Crystal; Space group; Functional; Computed Eg (direct) [eV]
InBO2; R-3m; DFT-HSE06; 1.25